MS0 run on Ga4P3Sb (I-42m, no. 121), neutral Ga antisite on the P site (site 2 of 2), relative to the pure elements, supercell of 32 atoms (remark: doubtful: it includes the strain energy of another functional's geometry) finished: ΔEf = 2.01 eV
MS-PBEl run on AlHfC2 (P4/mmm, no. 123), neutral Al antisite on the Hf site, relative to the pure elements, supercell of 32 atoms (remark: doubtful: it includes the strain energy of another functional's geometry) finished: ΔEf = 2.56 eV
HSE06 run on TiNb2HfO8 (Pm, no. 6), neutral O vacancy defect (site 1 of 8), relative to the pure elements, supercell of 24 atoms (remark: doubtful: it includes the strain energy of another functional's geometry) finished: ΔEf = 5.43 eV
PET-MAD-S 1.6 (machine-learned potential) run on Zn3Cd2S3Se2 (Cm, no. 8), neutral Cd antisite on the Zn site (site 1 of 3), relative to the pure elements, supercell of 30 atoms finished: ΔEf = 0.16 eV
LDA run on Bi5Ca8S (I-4, no. 82), neutral Bi vacancy defect (site 1 of 2), relative to the pure elements, supercell of 28 atoms (remark: doubtful: it includes the strain energy of another functional's geometry) finished: ΔEf = 1.57 eV
MACE-MPA-0 (machine-learned potential) run on Ca2Ir2GeSi (P4mm), neutral H interstitial, 24-atom cell, from the pure elements finished: ΔEf = -0.44 eV
PET-MAD-S 1.6 (machine-learned potential) run on CuPt6Hf (P4/mmm, no. 123), neutral Pt antisite on the Cu site, relative to the pure elements, supercell of 32 atoms finished: ΔEf = 0.90 eV
PET-MAD-S 1.6 (machine-learned potential) run on Mg3Pb4S7 (R-3m), neutral S vacancy (site 2 of 4), 42-atom cell, from the pure elements finished: ΔEf = 2.50 eV